Relaxed structures from a DFT study of an N vacancy near the interface of pseudomorphic Al0.5Ga0.5N on GaN(0001)

They can include metastable forms and reference structures, such as a clean host or a free molecule. Learned potentials proposed many of the starting structures, and made any amorphous part.

A periodic cell (Al40Ga120N159, net moment 1 μB), relaxed in r2SCAN:
319
Lattice="12.7344 0 0 0 11.0283 0 0 0 25.6158" pbc="T T T"
N 0.002 1.841 0.727
N 3.182 1.839 0.681
N 6.37 1.841 0.727
N 9.55 1.839 0.681
N 1.59 4.596 0.681
N 4.777 4.598 0.727
N 7.958 4.596 0.681
N 11.145 4.598 0.727
N 3.185 7.355 0.726
N 6.366 7.353 0.681
N 9.553 7.355 0.728
N 12.733 7.353 0.682
N 1.593 10.112 0.726
N 4.774 10.11 0.681
N 7.961 10.112 0.727
N 11.141 10.11 0.681
Ga 1.597 0.924 1.349
Ga 4.771 0.918 1.337
Ga 7.966 0.924 1.35
Ga 11.138 0.918 1.338
Ga 0.006 3.681 1.35
Ga 3.179 3.676 1.337
Ga 6.373 3.682 1.349
Ga 9.546 3.675 1.338
Ga 1.587 6.433 1.338
Ga 4.781 6.439 1.349
Ga 7.954 6.432 1.338
Ga 3.189 9.195 1.349
Ga 6.362 9.189 1.337
Ga 12.729 9.189 1.338
Ga 11.149 6.438 1.351
Ga 9.557 9.195 1.351
N 1.597 0.924 3.304
N 4.777 0.922 3.296
N 7.966 0.924 3.304
N 11.144 0.921 3.297
N 0.004 3.681 3.303
N 3.185 3.68 3.296
N 6.373 3.682 3.303
N 9.553 3.679 3.298
N 1.592 6.437 3.297
N 4.78 6.44 3.303
N 7.96 6.436 3.297
N 11.148 6.438 3.306
N 0.001 9.193 3.297
N 3.188 9.195 3.303
N 6.369 9.193 3.296
N 9.556 9.195 3.306
Ga 0.003 1.842 3.932
Ga 3.188 1.843 3.934
Ga 6.372 1.842 3.93
Ga 9.557 1.842 3.938
Ga 1.594 4.601 3.935
Ga 4.779 4.601 3.93
Ga 7.964 4.6 3.937
Ga 11.146 4.598 3.935
Ga 0.004 7.358 3.94
Ga 3.185 7.357 3.934
Ga 6.372 7.357 3.937
Ga 9.554 7.355 3.935
Ga 1.594 10.113 3.932
Ga 4.779 10.112 3.935
Ga 7.962 10.113 3.933
Ga 11.147 10.114 3.94
N 0.006 1.843 5.889
N 3.192 1.846 5.89
N 6.377 1.845 5.886
N 9.561 1.843 5.895
N 1.594 4.603 5.891
N 4.783 4.605 5.887
N 7.967 4.601 5.893
N 11.15 4.599 5.894
N 0.005 7.36 5.897
N 3.187 7.36 5.893
N 6.373 7.358 5.893
N 9.557 7.356 5.893
N 1.596 10.115 5.889
N 4.78 10.112 5.89
N 7.965 10.114 5.891
N 11.149 10.115 5.897
Ga 1.598 0.925 6.521
Ga 4.787 0.923 6.516
Ga 7.968 0.924 6.525
Ga 11.153 0.925 6.532
Ga 0.006 3.678 6.53
Ga 3.19 3.688 6.516
Ga 6.373 3.682 6.523
Ga 9.559 3.682 6.528
Ga 1.597 6.44 6.529
Ga 4.779 6.442 6.526
Ga 7.965 6.439 6.527
Ga 11.148 6.437 6.53
Ga 0.008 9.198 6.533
Ga 3.185 9.198 6.53
Ga 6.373 9.196 6.526
Ga 9.556 9.194 6.527
N 1.607 0.93 8.476
N 4.795 0.921 8.467
N 7.973 0.924 8.483
N 11.16 0.925 8.49
N 0.01 3.674 8.491
N 3.192 3.697 8.468
N 6.375 3.685 8.481
N 9.561 3.682 8.485
N 1.598 6.442 8.486
N 4.778 6.448 8.485
N 7.965 6.439 8.483
N 11.151 6.435 8.489
N 0.012 9.202 8.492
N 3.182 9.203 8.491
N 6.373 9.197 8.482
N 9.557 9.193 8.486
Ga 0.023 1.835 9.136
Ga 6.379 1.845 9.111
Ga 9.566 1.843 9.117
Ga 3.206 1.854 9.079
Ga 1.599 4.603 9.116
Ga 4.783 4.608 9.112
Ga 7.97 4.601 9.115
Ga 11.154 4.595 9.127
Ga 0.007 7.361 9.12
Ga 3.184 7.366 9.125
Ga 6.375 7.361 9.116
Ga 9.557 7.354 9.121
Ga 1.597 10.134 9.138
Ga 4.781 10.116 9.114
Ga 7.964 10.114 9.118
Ga 11.149 10.114 9.119
N 3.25 1.88 11.012
N 0.035 1.82 11.102
N 6.389 1.846 11.07
N 9.571 1.84 11.071
N 1.597 4.601 11.073
N 4.789 4.619 11.072
N 7.973 4.6 11.071
N 11.159 4.585 11.088
N 9.555 7.347 11.081
N 0.006 7.361 11.074
N 3.177 7.373 11.088
N 6.375 7.363 11.072
N 4.776 10.116 11.072
N 7.96 10.11 11.078
N 11.143 10.109 11.072
N 1.588 10.153 11.106
Ga 4.795 0.928 11.688
Ga 7.976 0.923 11.701
Ga 11.157 0.914 11.716
Ga 0.018 3.655 11.722
Ga 3.199 3.695 11.689
Ga 6.377 3.687 11.697
Ga 9.559 3.674 11.716
Ga 1.589 6.437 11.717
Ga 7.959 6.435 11.715
Ga 11.152 6.429 11.708
Ga 4.776 6.456 11.704
Ga 0 9.2 11.718
Ga 3.169 9.22 11.722
Ga 6.364 9.197 11.714
Ga 9.553 9.188 11.706
Ga 1.688 0.981 11.794
N 4.758 0.904 13.661
N 7.985 0.933 13.657
N 11.079 0.876 13.677
N 0.057 3.603 13.68
N 9.517 3.648 13.683
N 3.163 3.68 13.663
N 6.395 3.703 13.653
N 1.548 6.402 13.684
N 7.916 6.413 13.682
N 11.173 6.415 13.663
N 4.786 6.481 13.659
N 12.662 9.141 13.678
N 6.312 9.178 13.681
N 9.561 9.19 13.66
N 3.143 9.272 13.68
Al 3.229 1.871 14.19
Ga 0.029 1.687 14.309
Ga 6.376 1.847 14.271
Al 9.543 1.831 14.265
Ga 11.158 4.55 14.279
Al 1.587 4.576 14.262
Ga 4.781 4.622 14.271
Al 7.959 4.595 14.262
Ga 9.549 7.333 14.275
Al 12.722 7.333 14.267
Ga 3.151 7.382 14.277
Al 6.357 7.36 14.263
Al 4.748 10.117 14.261
Ga 7.944 10.105 14.274
Al 11.117 10.09 14.265
Ga 1.47 10.197 14.314
N 3.116 1.801 16.09
N 9.504 1.812 16.161
N 6.382 1.853 16.229
N 1.549 4.569 16.157
N 4.795 4.607 16.229
N 7.918 4.571 16.157
N 11.164 4.601 16.236
N 6.324 7.33 16.158
N 12.69 7.322 16.163
N 3.202 7.366 16.233
N 9.571 7.36 16.235
N 4.728 10.086 16.156
N 7.976 10.121 16.233
N 11.094 10.08 16.163
N 0.007 1.849 16.271
N 1.604 10.107 16.276
Al 1.575 0.908 16.798
Ga 4.748 0.909 16.785
Al 7.949 0.916 16.799
Ga 11.113 0.902 16.816
Ga 3.162 3.662 16.785
Al 6.363 3.676 16.797
Ga 9.534 3.664 16.805
Al 12.728 3.673 16.802
Ga 1.575 6.423 16.805
Al 4.769 6.433 16.797
Ga 7.941 6.423 16.804
Al 11.136 6.425 16.8
Al 3.178 9.184 16.802
Ga 6.347 9.183 16.803
Al 9.54 9.184 16.801
Ga 12.704 9.17 16.817
N 1.623 0.938 18.692
N 4.729 0.9 18.747
N 7.983 0.935 18.692
N 3.144 3.647 18.747
N 0.027 3.695 18.697
N 6.394 3.693 18.69
N 4.802 6.449 18.69
N 11.168 6.447 18.694
N 3.213 9.204 18.697
N 9.575 9.205 18.695
N 11.098 0.893 18.772
N 9.51 3.653 18.764
N 1.553 6.409 18.764
N 7.918 6.41 18.763
N 6.325 9.169 18.762
N 12.69 9.164 18.773
Ga 0 1.839 19.331
Al 3.171 1.831 19.334
Ga 6.363 1.839 19.328
Al 9.536 1.831 19.336
Al 1.581 4.587 19.33
Ga 4.774 4.594 19.328
Al 7.947 4.589 19.332
Ga 11.142 4.595 19.336
Al 6.354 7.346 19.331
Al 12.721 7.342 19.336
Ga 3.184 7.352 19.335
Ga 9.55 7.351 19.335
Ga 1.592 10.109 19.331
Al 4.762 10.105 19.329
Ga 7.957 10.11 19.334
Al 11.127 10.1 19.34
N 3.143 1.816 21.224
N 9.508 1.815 21.227
N 1.554 4.571 21.222
N 7.917 4.572 21.224
N 6.325 7.33 21.223
N 12.694 7.327 21.227
N 4.734 10.089 21.222
N 11.1 10.085 21.23
N 0.026 1.853 21.294
N 6.391 1.854 21.291
N 4.8 4.611 21.29
N 11.168 4.61 21.297
N 3.21 7.368 21.295
N 9.576 7.367 21.296
N 1.617 10.125 21.293
N 7.984 10.125 21.295
Al 1.591 0.919 21.865
Ga 4.761 0.913 21.865
Al 7.957 0.92 21.865
Ga 11.128 0.912 21.865
Al 0 3.676 21.864
Ga 3.17 3.669 21.865
Al 6.366 3.676 21.863
Ga 9.536 3.669 21.866
Ga 1.579 6.425 21.865
Al 4.775 6.433 21.864
Ga 7.944 6.426 21.864
Al 11.141 6.433 21.868
Al 3.183 9.192 21.864
Ga 6.352 9.184 21.863
Al 9.549 9.19 21.868
Ga 12.721 9.182 21.864
N 1.625 0.94 23.759
N 4.738 0.899 23.823
N 7.992 0.94 23.76
N 11.105 0.899 23.823
N 0.034 3.697 23.759
N 3.147 3.656 23.823
N 6.4 3.697 23.758
N 9.514 3.656 23.824
N 1.555 6.413 23.823
N 7.922 6.413 23.823
N 4.809 6.453 23.759
N 11.176 6.454 23.762
N 3.217 9.211 23.759
N 6.33 9.17 23.822
N 9.583 9.211 23.762
N 12.698 9.17 23.823
Ga 0.003 1.841 24.391
Al 3.178 1.837 24.399
Ga 6.37 1.841 24.391
Al 9.546 1.836 24.399
Al 1.587 4.594 24.399
Ga 4.778 4.598 24.391
Al 7.954 4.594 24.399
Ga 11.145 4.598 24.391
Ga 3.186 7.355 24.39
Al 6.362 7.351 24.398
Ga 9.553 7.355 24.393
Al 12.729 7.351 24.399
Ga 1.595 10.112 24.39
Al 4.77 10.108 24.399
Ga 7.961 10.112 24.392
Al 11.137 10.107 24.399

A periodic cell (Al40Ga120N159, charge +2, net moment 1 μB), relaxed in r2SCAN:
319
Lattice="12.7344 0 0 0 11.0283 0 0 0 25.6158" pbc="T T T"
N 0.001 1.839 0.735
N 3.18 1.837 0.689
N 6.367 1.839 0.733
N 9.548 1.837 0.687
N 1.589 4.594 0.688
N 4.776 4.596 0.733
N 7.956 4.594 0.686
N 11.144 4.596 0.733
N 3.184 7.353 0.733
N 6.364 7.351 0.686
N 9.552 7.353 0.731
N 12.732 7.351 0.688
N 1.593 10.11 0.735
N 4.772 10.108 0.688
N 7.96 10.11 0.732
N 11.14 10.108 0.688
Ga 4.769 0.916 1.341
Ga 11.136 0.916 1.341
Ga 3.177 3.673 1.341
Ga 9.544 3.673 1.339
Ga 1.585 6.43 1.34
Ga 7.953 6.43 1.339
Ga 6.361 9.187 1.339
Ga 12.728 9.187 1.341
Ga 1.596 0.922 1.355
Ga 7.963 0.922 1.351
Ga 0.004 3.679 1.353
Ga 6.372 3.679 1.351
Ga 4.78 6.436 1.351
Ga 11.146 6.436 1.351
Ga 3.188 9.193 1.353
Ga 9.555 9.193 1.351
N 1.592 0.92 3.314
N 4.771 0.918 3.303
N 7.959 0.92 3.308
N 11.139 0.918 3.303
N 0 3.676 3.311
N 3.18 3.674 3.304
N 6.367 3.677 3.308
N 9.547 3.675 3.3
N 1.589 6.431 3.301
N 4.776 6.434 3.308
N 7.955 6.432 3.299
N 11.143 6.434 3.308
N 3.184 9.191 3.311
N 6.364 9.189 3.3
N 9.551 9.191 3.307
N 12.731 9.189 3.304
Ga 3.184 1.838 3.933
Ga 6.366 1.838 3.927
Ga 9.549 1.839 3.93
Ga 12.731 1.837 3.929
Ga 1.591 4.596 3.931
Ga 4.774 4.595 3.927
Ga 7.958 4.596 3.93
Ga 11.139 4.595 3.927
Ga -0.001 7.351 3.93
Ga 3.182 7.35 3.927
Ga 6.367 7.352 3.931
Ga 9.548 7.351 3.927
Ga 1.589 10.108 3.93
Ga 4.776 10.109 3.931
Ga 7.957 10.108 3.927
Ga 11.141 10.109 3.93
N 3.182 1.837 5.902
N 6.365 1.838 5.892
N 9.548 1.838 5.893
N 12.732 1.837 5.9
N 1.591 4.595 5.896
N 4.774 4.595 5.893
N 7.957 4.595 5.893
N 11.139 4.595 5.892
N 3.182 7.35 5.893
N 6.366 7.352 5.893
N 9.548 7.351 5.891
N 12.732 7.35 5.894
N 1.589 10.108 5.901
N 4.775 10.109 5.895
N 7.957 10.108 5.891
N 11.139 10.108 5.894
Ga 1.589 0.918 6.511
Ga 4.778 0.917 6.511
Ga 7.956 0.917 6.513
Ga 11.135 0.917 6.509
Ga 3.184 3.68 6.511
Ga 6.367 3.676 6.514
Ga 9.547 3.676 6.513
Ga 12.73 3.68 6.509
Ga 1.59 6.434 6.514
Ga 4.776 6.433 6.514
Ga 7.957 6.432 6.514
Ga 11.137 6.432 6.513
Ga 3.185 9.186 6.509
Ga 6.368 9.188 6.514
Ga 9.546 9.187 6.513
Ga 12.728 9.186 6.509
N 1.589 0.918 8.505
N 4.777 0.917 8.484
N 7.955 0.917 8.481
N 11.134 0.915 8.48
N 3.183 3.68 8.484
N 6.366 3.675 8.482
N 9.547 3.675 8.479
N 12.73 3.681 8.483
N 1.59 6.432 8.48
N 4.774 6.433 8.482
N 7.957 6.432 8.478
N 11.138 6.432 8.481
N 3.185 9.185 8.484
N 6.365 9.189 8.479
N 9.546 9.188 8.48
N 12.727 9.185 8.48
Ga 3.198 1.847 9.07
Ga 6.37 1.84 9.101
Ga 9.542 1.841 9.098
Ga 12.712 1.846 9.066
Ga 1.591 4.599 9.098
Ga 4.78 4.598 9.101
Ga 7.958 4.598 9.101
Ga 11.132 4.597 9.101
Ga 3.183 7.344 9.101
Ga 12.73 7.344 9.098
Ga 6.369 7.352 9.1
Ga 9.544 7.35 9.103
Ga 1.587 10.086 9.066
Ga 4.781 10.106 9.098
Ga 7.955 10.107 9.102
Ga 11.134 10.105 9.097
N 3.188 1.842 11.086
N 6.363 1.838 11.071
N 9.549 1.84 11.064
N 12.716 1.841 11.079
N 1.592 4.596 11.068
N 4.773 4.593 11.072
N 7.96 4.596 11.065
N 11.137 4.591 11.071
N -0.001 7.349 11.065
N 3.178 7.35 11.072
N 9.545 7.349 11.069
N 6.369 7.354 11.064
N 1.584 10.092 11.079
N 4.776 10.11 11.067
N 7.954 10.107 11.07
N 11.14 10.108 11.066
Ga 1.583 0.914 11.451
Ga 4.79 0.909 11.692
Ga 7.958 0.915 11.684
Ga 11.118 0.907 11.688
Ga 3.183 3.695 11.692
Ga 6.372 3.679 11.689
Ga 9.543 3.676 11.7
Ga 12.731 3.693 11.68
Ga 1.587 6.435 11.701
Ga 4.781 6.437 11.684
Ga 7.955 6.431 11.703
Ga 11.134 6.432 11.686
Ga 3.198 9.182 11.68
Ga 6.369 9.185 11.703
Ga 9.542 9.185 11.691
Ga 12.711 9.175 11.688
N 7.993 0.929 13.643
N 0.04 3.69 13.642
N 6.401 3.696 13.65
N 11.169 6.448 13.644
N 4.809 6.464 13.643
N 3.214 9.219 13.642
N 9.582 9.207 13.649
N 4.756 0.9 13.667
N 11.103 0.893 13.665
N 3.159 3.673 13.668
N 9.519 3.655 13.674
N 1.559 6.412 13.675
N 7.926 6.417 13.673
N 6.331 9.177 13.673
N 12.691 9.164 13.666
Ga 6.41 1.848 14.277
Al 9.525 1.843 14.262
Ga 12.571 1.922 14.324
Al 3.403 1.966 14.332
Al 1.595 4.6 14.269
Ga 4.81 4.631 14.277
Al 7.962 4.603 14.261
Ga 11.118 4.612 14.277
Ga 3.191 7.329 14.278
Al 12.722 7.322 14.263
Al 6.374 7.36 14.261
Ga 9.543 7.353 14.274
Ga 1.581 9.925 14.324
Al 4.785 10.108 14.269
Ga 7.959 10.104 14.274
Al 11.127 10.099 14.268
N 3.15 1.82 16.145
N 9.52 1.817 16.15
N 0.032 1.853 16.218
N 6.396 1.855 16.226
N 1.559 4.579 16.153
N 4.804 4.614 16.226
N 7.926 4.574 16.151
N 11.174 4.61 16.224
N 6.334 7.333 16.151
N 12.7 7.335 16.15
N 3.212 7.373 16.225
N 9.58 7.368 16.227
N 1.62 10.13 16.218
N 4.743 10.091 16.153
N 7.988 10.127 16.227
N 11.108 10.089 16.152
Al 1.598 0.924 16.799
Ga 4.789 0.899 16.828
Al 7.965 0.918 16.808
Ga 11.113 0.899 16.825
Al 0.007 3.699 16.815
Ga 3.173 3.699 16.828
Al 6.376 3.681 16.808
Ga 9.539 3.672 16.813
Ga 1.582 6.436 16.816
Al 4.785 6.441 16.808
Ga 7.95 6.427 16.81
Al 11.142 6.436 16.807
Al 3.207 9.188 16.816
Ga 6.366 9.18 16.813
Al 9.548 9.187 16.806
Ga 12.702 9.176 16.825
N 1.627 0.94 18.676
N 7.994 0.94 18.691
N 0.036 3.694 18.691
N 6.401 3.697 18.691
N 4.808 6.454 18.692
N 11.178 6.453 18.691
N 3.216 9.213 18.691
N 9.586 9.211 18.691
N 4.742 0.901 18.763
N 11.112 0.901 18.762
N 3.151 3.657 18.763
N 9.519 3.657 18.76
N 1.559 6.414 18.761
N 7.926 6.415 18.76
N 6.334 9.172 18.761
N 12.703 9.173 18.762
Ga 0.009 1.843 19.349
Al 3.178 1.835 19.345
Ga 6.378 1.846 19.349
Al 9.543 1.838 19.345
Al 1.585 4.594 19.347
Ga 4.787 4.602 19.349
Al 7.954 4.594 19.342
Ga 11.147 4.601 19.347
Al 6.363 7.35 19.342
Al 12.728 7.346 19.345
Ga 3.191 7.355 19.349
Ga 9.557 7.356 19.345
Ga 1.6 10.116 19.349
Al 4.772 10.105 19.347
Ga 7.967 10.114 19.346
Al 11.134 10.105 19.347
N 3.146 1.817 21.226
N 9.515 1.817 21.227
N 1.556 4.575 21.228
N 7.923 4.574 21.226
N 6.331 7.332 21.227
N 12.699 7.332 21.227
N 4.739 10.089 21.228
N 11.107 10.089 21.228
N 0.032 1.856 21.295
N 6.397 1.856 21.297
N 4.805 4.613 21.297
N 11.174 4.613 21.296
N 3.213 7.371 21.297
N 9.582 7.37 21.296
N 1.622 10.129 21.296
N 7.99 10.127 21.297
Al 1.596 0.922 21.879
Ga 4.765 0.914 21.877
Al 7.963 0.921 21.876
Ga 11.132 0.914 21.877
Al 0.004 3.679 21.877
Ga 3.174 3.671 21.877
Al 6.372 3.679 21.876
Ga 9.54 3.671 21.876
Ga 1.582 6.428 21.878
Al 4.78 6.437 21.876
Ga 7.949 6.428 21.874
Al 11.146 6.436 21.876
Al 3.188 9.194 21.877
Ga 6.358 9.184 21.876
Al 9.554 9.192 21.875
Ga 12.724 9.185 21.877
N 1.627 0.94 23.767
N 4.74 0.899 23.828
N 7.994 0.94 23.765
N 11.108 0.899 23.828
N 0.035 3.696 23.765
N 3.148 3.656 23.828
N 6.402 3.697 23.765
N 9.516 3.656 23.828
N 1.557 6.413 23.829
N 7.924 6.413 23.827
N 4.81 6.454 23.765
N 11.178 6.454 23.765
N 3.218 9.211 23.765
N 6.332 9.171 23.828
N 9.586 9.211 23.765
N 12.7 9.171 23.828
Ga 0.004 1.841 24.401
Al 3.18 1.836 24.408
Ga 6.372 1.841 24.399
Al 9.547 1.836 24.406
Al 1.588 4.593 24.407
Ga 4.78 4.598 24.399
Al 7.955 4.594 24.405
Ga 11.147 4.598 24.399
Ga 3.188 7.355 24.399
Al 6.363 7.35 24.405
Ga 9.555 7.355 24.398
Al 12.73 7.35 24.407
Ga 1.596 10.112 24.401
Al 4.771 10.107 24.407
Ga 7.963 10.112 24.398
Al 11.139 10.107 24.407

A periodic cell (Al40Ga120N159, charge +3), relaxed in r2SCAN:
319
Lattice="12.7344 0 0 0 11.0283 0 0 0 25.6158" pbc="T T T"
N 0.001 1.838 0.74
N 3.18 1.836 0.694
N 6.367 1.838 0.736
N 9.549 1.836 0.691
N 1.589 4.593 0.693
N 4.775 4.595 0.736
N 7.956 4.594 0.689
N 11.144 4.595 0.736
N 3.184 7.354 0.737
N 6.364 7.351 0.689
N 9.551 7.353 0.734
N 12.732 7.352 0.692
N 1.592 10.111 0.74
N 4.772 10.108 0.692
N 7.96 10.11 0.735
N 11.141 10.108 0.692
Ga 4.769 0.916 1.343
Ga 11.136 0.916 1.343
Ga 3.178 3.672 1.343
Ga 9.544 3.673 1.339
Ga 1.585 6.43 1.34
Ga 7.952 6.43 1.339
Ga 6.361 9.186 1.339
Ga 12.728 9.187 1.343
Ga 1.596 0.922 1.358
Ga 7.963 0.921 1.351
Ga 0.004 3.679 1.355
Ga 6.372 3.679 1.351
Ga 4.78 6.436 1.352
Ga 11.146 6.436 1.351
Ga 3.188 9.193 1.355
Ga 9.554 9.193 1.351
N 1.592 0.92 3.319
N 4.771 0.919 3.307
N 7.959 0.919 3.308
N 11.14 0.918 3.307
N 0 3.675 3.315
N 3.181 3.673 3.307
N 6.368 3.677 3.308
N 9.547 3.675 3.3
N 1.589 6.431 3.302
N 4.776 6.434 3.308
N 7.956 6.432 3.3
N 11.142 6.434 3.308
N 3.183 9.191 3.315
N 6.364 9.188 3.3
N 9.55 9.191 3.308
N 12.732 9.189 3.307
Ga 3.184 1.838 3.933
Ga 6.367 1.839 3.922
Ga 9.548 1.84 3.925
Ga 12.732 1.837 3.929
Ga 1.592 4.596 3.926
Ga 4.776 4.595 3.922
Ga 7.959 4.596 3.927
Ga 11.137 4.595 3.922
Ga 3.182 7.349 3.922
Ga 12.733 7.35 3.926
Ga 6.368 7.352 3.927
Ga 9.547 7.351 3.923
Ga 1.589 10.108 3.929
Ga 4.777 10.108 3.925
Ga 7.957 10.108 3.923
Ga 11.139 10.108 3.925
N -0.001 1.837 5.91
N 3.181 1.837 5.911
N 6.367 1.839 5.889
N 9.547 1.839 5.891
N 1.591 4.597 5.893
N 4.777 4.596 5.89
N 7.958 4.595 5.891
N 11.137 4.596 5.889
N 3.183 7.348 5.89
N 12.732 7.348 5.892
N 6.367 7.352 5.891
N 9.548 7.351 5.889
N 1.59 10.109 5.91
N 4.777 10.107 5.892
N 7.957 10.109 5.889
N 11.138 10.107 5.892
Ga 1.59 0.918 6.51
Ga 4.785 0.915 6.498
Ga 7.957 0.917 6.505
Ga 11.13 0.914 6.497
Ga 3.185 3.687 6.498
Ga 6.368 3.676 6.506
Ga 9.546 3.677 6.506
Ga 12.729 3.687 6.497
Ga 1.591 6.435 6.506
Ga 4.778 6.433 6.506
Ga 7.957 6.432 6.507
Ga 11.136 6.433 6.506
Ga 3.191 9.183 6.497
Ga 6.37 9.188 6.506
Ga 9.544 9.187 6.506
Ga 12.723 9.183 6.497
N 1.589 0.918 8.546
N 4.788 0.913 8.474
N 7.956 0.915 8.477
N 11.125 0.912 8.473
N 3.186 3.691 8.475
N 6.367 3.675 8.479
N 9.547 3.675 8.476
N 12.729 3.692 8.476
N 1.59 6.434 8.478
N 4.778 6.434 8.479
N 7.957 6.432 8.475
N 11.135 6.433 8.478
N 3.194 9.179 8.476
N 6.367 9.189 8.475
N 9.546 9.188 8.478
N 12.719 9.178 8.474
Ga 3.229 1.864 9.033
Ga 12.684 1.863 9.031
Ga 1.588 10.053 9.031
Ga 6.377 1.841 9.092
Ga 9.537 1.842 9.088
Ga 1.591 4.602 9.089
Ga 4.787 4.602 9.092
Ga 7.958 4.599 9.093
Ga 11.126 4.601 9.092
Ga 3.187 7.339 9.092
Ga 12.727 7.338 9.09
Ga 6.372 7.354 9.092
Ga 9.542 7.352 9.095
Ga 4.785 10.104 9.09
Ga 7.956 10.106 9.094
Ga 11.13 10.103 9.088
N 6.364 1.839 11.066
N 9.549 1.84 11.06
N 12.706 1.848 11.068
N 3.203 1.851 11.07
N 1.593 4.595 11.066
N 4.775 4.594 11.067
N 7.96 4.597 11.062
N 11.136 4.591 11.067
N -0.001 7.347 11.063
N 3.179 7.348 11.069
N 6.37 7.356 11.059
N 9.544 7.352 11.065
N 1.585 10.08 11.069
N 4.776 10.111 11.065
N 7.954 10.106 11.065
N 11.142 10.108 11.065
Ga 1.588 0.917 11.186
Ga 4.793 0.909 11.68
Ga 7.957 0.913 11.671
Ga 11.117 0.907 11.673
Ga 3.186 3.698 11.68
Ga 6.374 3.679 11.68
Ga 9.541 3.676 11.691
Ga 12.73 3.696 11.665
Ga 1.588 6.435 11.693
Ga 4.786 6.438 11.669
Ga 7.955 6.432 11.696
Ga 11.13 6.433 11.672
Ga 3.201 9.18 11.665
Ga 6.371 9.185 11.697
Ga 9.54 9.184 11.686
Ga 12.71 9.173 11.674
N 7.992 0.92 13.633
N 0.037 3.702 13.635
N 6.402 3.693 13.646
N 4.82 6.468 13.633
N 11.156 6.451 13.635
N 3.223 9.211 13.635
N 9.583 9.21 13.646
N 4.765 0.899 13.661
N 11.094 0.892 13.661
N 3.165 3.685 13.662
N 9.518 3.651 13.671
N 1.559 6.411 13.674
N 7.926 6.418 13.67
N 6.331 9.179 13.671
N 12.686 9.154 13.661
Ga 6.435 1.847 14.275
Al 9.499 1.841 14.259
Al 1.598 4.601 14.275
Al 7.961 4.606 14.26
Ga 11.095 4.636 14.277
Ga 4.832 4.653 14.276
Ga 3.207 7.302 14.277
Al 12.706 7.298 14.261
Al 6.381 7.365 14.26
Ga 9.536 7.359 14.274
Al 4.791 10.108 14.274
Ga 7.958 10.099 14.275
Al 11.123 10.097 14.275
Ga 12.397 2.03 14.388
Al 3.557 2.056 14.388
Ga 1.587 9.72 14.389
N 3.151 1.821 16.142
N 9.52 1.816 16.146
N 7.926 4.574 16.149
N 6.334 7.332 16.149
N 12.699 7.336 16.147
N 0.028 1.857 16.219
N 6.394 1.855 16.223
N 1.559 4.581 16.155
N 4.803 4.612 16.223
N 11.175 4.61 16.222
N 3.213 7.374 16.222
N 9.579 7.367 16.225
N 1.62 10.125 16.219
N 4.744 10.09 16.155
N 7.988 10.127 16.226
N 11.106 10.088 16.155
Al 1.6 0.925 16.798
Ga 4.798 0.889 16.845
Al 7.964 0.915 16.815
Ga 11.1 0.889 16.846
Al 0.009 3.713 16.835
Ga 3.17 3.711 16.846
Al 6.378 3.682 16.814
Ga 9.536 3.672 16.82
Ga 1.582 6.439 16.825
Al 4.789 6.442 16.816
Ga 7.95 6.426 16.816
Al 11.138 6.437 16.814
Al 3.222 9.184 16.834
Ga 6.37 9.177 16.82
Al 9.543 9.184 16.812
Ga 12.686 9.17 16.847
N 1.626 0.939 18.669
N 7.993 0.94 18.693
N 0.036 3.695 18.699
N 6.4 3.696 18.692
N 4.808 6.454 18.693
N 11.179 6.453 18.692
N 3.217 9.212 18.699
N 9.586 9.211 18.693
N 4.742 0.901 18.768
N 11.111 0.9 18.77
N 3.15 3.657 18.768
N 9.519 3.657 18.761
N 1.559 6.415 18.763
N 7.926 6.415 18.761
N 6.334 9.172 18.763
N 12.702 9.172 18.77
Al 7.953 4.594 19.349
Ga 0.009 1.842 19.359
Al 3.176 1.834 19.353
Ga 6.38 1.847 19.359
Al 9.54 1.839 19.355
Al 1.585 4.596 19.36
Ga 4.79 4.603 19.36
Ga 11.144 4.602 19.359
Al 6.363 7.349 19.35
Al 12.727 7.344 19.357
Ga 3.192 7.353 19.361
Ga 9.556 7.356 19.354
Ga 1.6 10.116 19.359
Al 4.774 10.103 19.359
Ga 7.966 10.113 19.355
Al 11.13 10.103 19.361
N 3.144 1.816 21.228
N 9.515 1.817 21.232
N 1.556 4.575 21.234
N 7.923 4.574 21.229
N 6.33 7.331 21.23
N 12.699 7.332 21.233
N 4.739 10.089 21.234
N 11.106 10.088 21.235
N 0.032 1.855 21.299
N 6.397 1.856 21.302
N 4.805 4.613 21.302
N 11.173 4.613 21.301
N 3.213 7.371 21.303
N 9.582 7.37 21.299
N 1.622 10.13 21.299
N 7.989 10.127 21.3
Al 1.596 0.922 21.888
Ga 4.765 0.914 21.886
Al 7.963 0.921 21.884
Ga 11.132 0.914 21.886
Al 0.004 3.679 21.885
Ga 3.174 3.67 21.886
Al 6.372 3.679 21.884
Ga 9.539 3.671 21.885
Ga 1.581 6.428 21.889
Al 4.78 6.437 21.884
Ga 7.949 6.427 21.882
Al 11.146 6.436 21.884
Al 3.188 9.194 21.886
Ga 6.358 9.183 21.884
Al 9.553 9.192 21.884
Ga 12.724 9.184 21.887
N 1.627 0.94 23.772
N 4.739 0.9 23.832
N 7.994 0.94 23.77
N 11.108 0.899 23.833
N 0.035 3.696 23.77
N 3.148 3.655 23.833
N 6.402 3.697 23.769
N 9.516 3.656 23.832
N 1.557 6.413 23.835
N 7.924 6.413 23.83
N 4.81 6.454 23.77
N 11.178 6.454 23.77
N 3.217 9.211 23.771
N 6.331 9.171 23.832
N 9.586 9.211 23.77
N 12.7 9.171 23.834
Ga 0.004 1.841 24.407
Al 3.179 1.836 24.415
Ga 6.371 1.841 24.404
Al 9.547 1.836 24.412
Al 1.588 4.592 24.413
Ga 4.78 4.598 24.404
Al 7.955 4.594 24.41
Ga 11.147 4.598 24.404
Ga 3.188 7.356 24.405
Al 6.363 7.35 24.41
Ga 9.555 7.355 24.403
Al 12.73 7.35 24.413
Ga 1.596 10.112 24.408
Al 4.771 10.107 24.412
Ga 7.963 10.112 24.403
Al 11.138 10.107 24.413
